First-principles data

| Formula | Symmetry | System | Method | Remark | Result |
|---|---|---|---|---|---|
| HfAgCu | P4/nmm | - | PET-OMat-S (machine-learned potential) | - | bulk modulus K 126 GPa |
| Ti6PtGa | Pm-3 | - | DFT (PBEsol) | - | average DOS within approximately ±0.2 eV of the Fermi level 1.292 states/eV per atom; GH 60.93 GPa; aggregate Young's modulus Y (VRH) 160.4 GPa; elastic stiffness constant C11 243.8 GPa; elastic stiffness constant C12 96.87 GPa; elastic stiffness constant C44 53.77 GPa |
| In4AlN5 | R3m | uniaxial strain ε = -1.5% along [1-100] | PET-OMat-S (machine-learned potential) | without LO-TO splitting | maximum zone-center phonon frequency (no LO-TO splitting) 720 cm-1 |
| Ba4Sn3GeO12 | P1 | - | MACE-MPA-0 (machine-learned potential) | - | formation enthalpy -2.28 eV atom⁻¹ |
| Na2Rh | Fm-3m | P = 1 GPa | r2SCAN meta-GGA | doubtful | DOS spin polarization near EF -95.59 % |
| ZnPd2In | P4/mmm | - | DFT-LDA | - | shear sound speed (polycrystalline) 2.221 km/s; θD from the mean sound velocity 301.3 K |
| YRuAl | P-62m | - | r2SCAN meta-GGA | - | V/N 18.8 Å³ per atom |
| CaScPt2Ga2 | P-3m1 | - | PET-MAD-S 1.6 (machine-learned potential) | - | GH 31.18 GPa; aggregate Young's modulus Y (VRH) 82.87 GPa; elastic stiffness constant C11 177.6 GPa; elastic stiffness constant C12 99.57 GPa; elastic stiffness constant C13 49.45 GPa; elastic stiffness constant C33 75.36 GPa |
| HfTi2V6Mn3 | Immm | - | DFT (PBEsol) | - | V/N 13.3 Å³ per atom |
| AlZn3GaSe6 | R3m | - | HSE06+D3(BJ) | - | V/N 21.9 Å³ per atom |
| CaAg2In | Fm-3m | P = 4.5 GPa | DFT-LDA | - | V/N 18.9 Å³ per atom |
| WRuAl2 | Cmcm | - | HSE06 hybrid DFT | - | V/N 14.3 Å³ per atom |